Calculated properties

We ran MACE-MPA-0+D3(BJ) (machine-learned potential) on O$_3$Sr (No. 41) and found that its bulk modulus B$_0$ is 68 GPa. We ran MACE-MPA-0+D3(BJ) (machine-learned potential) on ordered Mg$_{0.25}$Cd$_{0.75}$Te$_{0.75}$Se$_{0.25}$ (No. 160) and found that its bulk modulus B$_0$ is 40 GPa. We ran GGA-PBEsol on Al$_3$AsPSb (No. 21) and found that its bulk modulus B$_0$ is 69 GPa. We ran MACE-MPA-0 (machine-learned potential) on LaO$_2$SbY (No. 107) and found that its bulk modulus B$_0$ is 75 GPa. When CdPb$_4$S$_5$ (No. 71) is calculated with PET-MAD-S 1.6 (machine-learned potential), the bulk modulus B$_0$ is 58 GPa. We ran GGA-PBEsol on Br$_5$ClLi$_4$Rb$_2$ (No. 5) and found that its bulk modulus B$_0$ is 21 GPa. We ran GGA-PBEsol on La2Rh2Ga (Cmce) and found that its bulk modulus B$_0$ is 96 GPa. We ran GGA-PBEsol on As$_2$FeZr$_6$ (No. 189) and found that its bulk modulus B$_0$ is 135 GPa. We ran PET-OMAD-S (machine-learned potential) on GaSe$_4$Y$_5$ (No. 87) and found that its bulk modulus B$_0$ is 74 GPa. When NaLi2AcP2 (P-3m1) is calculated with PET-OMat-S (machine-learned potential), the bulk modulus B$_0$ is 48 GPa. We ran PET-MAD-S 1.6 (machine-learned potential) on LaLu$_3$N$_6$Y$_2$ (No. 12) and found that its bulk modulus B$_0$ is 149 GPa. When CuGaSrZn$_2$ (No. 44) is calculated with GGA-PBEsol, the bulk modulus B$_0$ is 64 GPa. When AgBaPdSr (No. 5) is calculated with r2SCAN meta-GGA, the bulk modulus B$_0$ is 32 GPa. When Al$_2$CoFe$_4$ (No. 166) is calculated with GGA-PBEsol, the bulk modulus B$_0$ is 179 GPa. When LuS$_4$Te$_2$Y$_3$ (No. 5) is calculated with PET-OMat-S (machine-learned potential), the bulk modulus B$_0$ is 46 GPa. When W3Ta3Al2 (Pmm2) is calculated with EAM (force field), the bulk modulus B$_0$ is 213 GPa.